Computed values

1. Ba2Ti3Nb4O18 (P21/c): r2SCAN+U D_calc 5.20 g/cm3, energy relative to the most stable decomposition products -2 meV/atom
2. CsZnTl4 (Cmcm): r2SCAN D_calc 8.86 g/cm3, energy relative to the most stable decomposition products 91 meV/atom, cohesive energy 1.76 eV per atom, electronic DOS g(EF) 0.43 per eV per atom
3. Ba2Cu2HfSe5 (C2/m, No. 12): r2SCAN D_calc 6.46 g/cm3, energy relative to the most stable decomposition products -4 meV/atom, cohesive energy 4.60 eV per atom
4. CsYSe2 (R-3m, No. 166): r2SCAN D_calc 4.83 g/cm3, energy relative to the most stable decomposition products -78 meV/atom, cohesive energy 4.49 eV per atom
5. Ba3AlO5 (Pnma, No. 62): r2SCAN D_calc 5.57 g/cm3, energy relative to the most stable decomposition products 43 meV/atom, cohesive energy 5.50 eV per atom
6. YIr2O6 (P-31m, No. 162): r2SCAN D_calc 8.43 g/cm3, energy relative to the most stable decomposition products 70 meV/atom, cohesive energy 5.59 eV per atom
7. johachidolite CaAlB3O7: r2SCAN D_calc 3.45 g/cm3, energy relative to the most stable decomposition products -5 meV/atom, cohesive energy 6.63 eV per atom; vs measured: density = 3.37 g/cm³ (johachidolite, measured specific gravity)
8. ScRh4In3 (I4/mmm, No. 139): LDA D_calc 10.60 g/cm3, energy relative to the most stable decomposition products 1 meV/atom, electronic DOS g(EF) 0.41 per eV per atom
9. Ba4ZrN4 (P-1, No. 2): r2SCAN D_calc 5.69 g/cm3, energy relative to the most stable decomposition products 20 meV/atom, cohesive energy 4.68 eV per atom
10. BaHgPb (C2/m, No. 12): r2SCAN+rVV10 D_calc 9.30 g/cm3, energy relative to the most stable decomposition products -11 meV/atom, cohesive energy 2.68 eV per atom, electronic DOS g(EF) 0.16 per eV per atom
11. SrMg2N2 (P-3m1, No. 164): r2SCAN D_calc 3.80 g/cm3, energy relative to the most stable decomposition products -30 meV/atom, cohesive energy 3.83 eV per atom
12. NiV2O6 (C2/c, No. 15): r2SCAN+U D_calc 3.61 g/cm3, energy relative to the most stable decomposition products 1 meV/atom
13. Mg3MnTe4 (P-4m2): r2SCAN D_calc 3.99 g/cm3, energy relative to the most stable decomposition products 8 meV/atom, cohesive energy 3.12 eV per atom
14. Cs2(NO2)(NO3) (Ima2, No. 46): r2SCAN D_calc 3.59 g/cm3, energy relative to the most stable decomposition products 10 meV/atom, cohesive energy 3.82 eV per atom
15. La2Ni2Zn (Immm, No. 71): r2SCAN+rVV10 D_calc 7.65 g/cm3, energy relative to the most stable decomposition products 0 meV/atom, cohesive energy 4.31 eV per atom, electronic DOS g(EF) 0.77 per eV per atom
16. AgCuGa2Se4 (I-4, No. 82): r2SCAN D_calc 5.58 g/cm3, energy relative to the most stable decomposition products 11 meV/atom, cohesive energy 3.36 eV per atom